Computed values

Task: estimate the r2SCAN result for MgAs2O6 (P-31m) (temperature: 300, grain: 20).
Answer: LTC in the direction of easiest heat flow at 300 K from the phonon Boltzmann equation at the r2SCAN level 24.77 W/m-K, average LTC at 300 K excluding isotope scattering, from r2SCAN Boltzmann transport calculations 19.81 W/m-K, four-phonon scattering rate of heat-carrying phonons normalized to their total rate at 300 K (Boltzmann equation, r2SCAN functional) 4.0 %, phonon MFP at 50% of cumulative κL at 300 K from the Boltzmann transport equation with r2SCAN 44.9 nm, a-axis lattice thermal conductivity at 300 K (r2SCAN, phonon BTE) 24.77 W/m-K and phonon thermal conductivity along b at 300 K from r²SCAN Boltzmann transport calculations 24.77 W/m-K

Task: estimate the r2SCAN result for LaAlTeO6 (P312) (temperature: 300).
Answer: LTC in the direction of easiest heat flow at 300 K from the phonon Boltzmann equation at the r2SCAN level 8.83 W/m-K, average LTC at 300 K excluding isotope scattering, from r2SCAN Boltzmann transport calculations 8.34 W/m-K, four-phonon scattering rate of heat-carrying phonons normalized to their total rate at 300 K (Boltzmann equation, r2SCAN functional) 3.8 %, phonon MFP at 50% of cumulative κL at 300 K from the Boltzmann transport equation with r2SCAN 29.8 nm, a-axis lattice thermal conductivity at 300 K (r2SCAN, phonon BTE) 8.83 W/m-K and phonon thermal conductivity along b at 300 K from r²SCAN Boltzmann transport calculations 8.83 W/m-K

Q: What does r2SCAN give for Be2PoSe (I-42d) (temperature: 300)?
A: The LTC in the direction of easiest heat flow at 300 K from the phonon Boltzmann equation at the r2SCAN level is 27.41 W/m-K, the average LTC at 300 K excluding isotope scattering, from r2SCAN Boltzmann transport calculations is 28.35 W/m-K, the four-phonon scattering rate of heat-carrying phonons normalized to their total rate at 300 K (Boltzmann equation, r2SCAN functional) is 4.0 %, the phonon MFP at 50% of cumulative κL at 300 K from the Boltzmann transport equation with r2SCAN is 308.1 nm, the a-axis lattice thermal conductivity at 300 K (r2SCAN, phonon BTE) is 24.98 W/m-K and the phonon thermal conductivity along b at 300 K from r²SCAN Boltzmann transport calculations is 24.98 W/m-K.

Q: What does r2SCAN give for ZnBeSi2N4 (I-4) (temperature: 300, grain: 20)?
A: The LTC in the direction of easiest heat flow at 300 K from the phonon Boltzmann equation at the r2SCAN level is 61.55 W/m-K, the average LTC at 300 K excluding isotope scattering, from r2SCAN Boltzmann transport calculations is 58.10 W/m-K, the four-phonon scattering rate of heat-carrying phonons normalized to their total rate at 300 K (Boltzmann equation, r2SCAN functional) is 2.1 %, the phonon MFP at 50% of cumulative κL at 300 K from the Boltzmann transport equation with r2SCAN is 220.4 nm, the a-axis lattice thermal conductivity at 300 K (r2SCAN, phonon BTE) is 48.41 W/m-K and the phonon thermal conductivity along b at 300 K from r²SCAN Boltzmann transport calculations is 48.41 W/m-K.

Task: estimate the r2SCAN result for GaGeSiP (R3m) (temperature: 300, grain: 20).
Answer: LTC in the direction of easiest heat flow at 300 K from the phonon Boltzmann equation at the r2SCAN level 80.33 W/m-K, average LTC at 300 K excluding isotope scattering, from r2SCAN Boltzmann transport calculations 91.98 W/m-K, four-phonon scattering rate of heat-carrying phonons normalized to their total rate at 300 K (Boltzmann equation, r2SCAN functional) 10.8 %, phonon MFP at 50% of cumulative κL at 300 K from the Boltzmann transport equation with r2SCAN 532.2 nm, a-axis lattice thermal conductivity at 300 K (r2SCAN, phonon BTE) 77.43 W/m-K and phonon thermal conductivity along b at 300 K from r²SCAN Boltzmann transport calculations 77.43 W/m-K

Q: What does r2SCAN+rVV10 give for AgMg2AlSe4 (I-42m)?
A: The LTC in the direction of easiest heat flow at 300 K from the phonon Boltzmann equation at the r2SCAN level is 2.55 W/m-K.

Q: What does r2SCAN give for Be2GeSiN4 (I-4) (temperature: 300)?
A: The LTC in the direction of easiest heat flow at 300 K from the phonon Boltzmann equation at the r2SCAN level is 109.46 W/m-K, the average LTC at 300 K excluding isotope scattering, from r2SCAN Boltzmann transport calculations is 111.95 W/m-K, the four-phonon scattering rate of heat-carrying phonons normalized to their total rate at 300 K (Boltzmann equation, r2SCAN functional) is 1.3 %, the phonon MFP at 50% of cumulative κL at 300 K from the Boltzmann transport equation with r2SCAN is 248.8 nm, the a-axis lattice thermal conductivity at 300 K (r2SCAN, phonon BTE) is 89.44 W/m-K and the phonon thermal conductivity along b at 300 K from r²SCAN Boltzmann transport calculations is 89.44 W/m-K.

Q: What does r2SCAN+rVV10 give for zinc-blende AlSb (temperature: 300)?
A: The LTC in the direction of easiest heat flow at 300 K from the phonon Boltzmann equation at the r2SCAN level is 56.14 W/m-K, the average LTC at 300 K excluding isotope scattering, from r2SCAN Boltzmann transport calculations is 58.54 W/m-K, the four-phonon scattering rate of heat-carrying phonons normalized to their total rate at 300 K (Boltzmann equation, r2SCAN functional) is 21.3 %, the phonon MFP at 50% of cumulative κL at 300 K from the Boltzmann transport equation with r2SCAN is 321.6 nm, the a-axis lattice thermal conductivity at 300 K (r2SCAN, phonon BTE) is 56.14 W/m-K and the phonon thermal conductivity along b at 300 K from r²SCAN Boltzmann transport calculations is 56.14 W/m-K.
In the lab, it shows a thermal conductivity of 0.57 W/(cm K), or 57 W/(m K) (cubic, 300 K).